Compound, Functional, Remark, Density [g/cm³]
Ta0.54Ti0.36Si0.1O2.27 glass, r2SCAN+rVV10, a learned potential made the glass, 6.07